Task: estimate the rev-vdW-DF2 result for the reaction Ru(PhEt)(chd)* → Ru(cyclo[CH2CHCHCHCHCH])(PhEt)* + H* on Ru(0001) precovered with 7.5 NH per nm² (1.59 nm² cell, PhEt: ethylbenzene, chd: 1,3-cyclohexadiene).
Answer: length of the breaking C-H bond in the transition state 1.63 Å, absolute value of the transition-state imaginary frequency, frozen slab 691 cm-1, total net Bader charge of the adsorbed species in the TS geometry -0.18 e and zero-point energy correction to the forward activation energy -0.19 eV

Q: What does rev-vdW-DF2 give for the step in which adsorbed CH₃CCH₂ and adsorbed O react to give adsorbed CH₃CCH and adsorbed OH on Mo(110) (remark: a lower path, on which other bonds change too, may exist)?
A: The length of the breaking C-H bond in the transition state is 1.61 Å, the hydrogen-oxygen distance in the activated complex (bond being formed) is 1.39 Å, the absolute value of the transition-state imaginary frequency, frozen slab is 1484 cm-1, the total net Bader charge of the adsorbed species in the TS geometry is -1.91 e and the zero-point energy correction to the forward activation energy is -0.12 eV.

Task: estimate the rev-vdW-DF2 result for *CHF₂ → *CF₂ + *H over Ir(211) (remark: the saddle is mainly another motion than the bond's breaking).
Answer: length of the breaking C-H bond in the transition state 1.16 Å, absolute value of the transition-state imaginary frequency, frozen slab 60 cm-1, total net Bader charge of the adsorbed species in the TS geometry -0.22 e and zero-point energy correction to the forward activation energy -0.04 eV

Task: estimate the rev-vdW-DF2 result for the reaction Rh(acac)(cod)* + O* → Rh(cyclo[CCH2CH2CHCHCH2CH2CH])(acac)* + OH* on Rh(211) (acac: acetylacetonate, cod: 1,5-cyclooctadiene).
Answer: length of the breaking C-H bond in the transition state 1.29 Å, hydrogen-oxygen distance in the activated complex (bond being formed) 1.41 Å, absolute value of the transition-state imaginary frequency, frozen slab 1336 cm-1, total net Bader charge of the adsorbed species in the TS geometry -0.69 e and zero-point energy correction to the forward activation energy -0.13 eV

Task: estimate the rev-vdW-DF2 result for *CH₂CN → *CHCN + *H over Co(0001).
Answer: length of the breaking C-H bond in the transition state 1.59 Å, absolute value of the transition-state imaginary frequency, frozen slab 877 cm-1, total net Bader charge of the adsorbed species in the TS geometry -0.91 e and zero-point energy correction to the forward activation energy -0.15 eV

Q: What does rev-vdW-DF2 give for the reaction CH3CHC* → CH3CC* + H* on Al/Co-terminated CoAl(110)?
A: The length of the breaking C-H bond in the transition state is 1.44 Å, the absolute value of the transition-state imaginary frequency, frozen slab is 601 cm-1, the total net Bader charge of the adsorbed species in the TS geometry is -0.90 e and the zero-point energy correction to the forward activation energy is -0.16 eV.